At the PET-OMat-S (machine-learned potential) level, Ni2Pd (space group C2/c) (+0.8% (010) biaxial strain) shows a mean atomic volume of 12.5 Å^3/atom.

At the PBEsol level, niobium diboride (space group P6/mmm) (same cell size and shape as VB2) shows a ⟨dNN⟩ of 1.908 Å and an average of the 12 shortest interatomic distances from the Nb site of 2.280 Å.

At the PBEsol level, Li4NbCu3O8 (space group C2/m) (+3% biaxial strain in the (001) plane) shows a theoretical bandgap energy of 0.00 eV.

According to PBEsol, AuCuSn2 (space group P-31m) (uniaxially strained by -1.2% along [1-100]) has a D(E) averaged from about 0.4 eV below to about 0.4 eV above EF of 0.341 states/eV per atom, an E_strained − E_unstrained of 0.642 meV per atom and a uniaxial stress σ (positive in tension) of -0.718 GPa.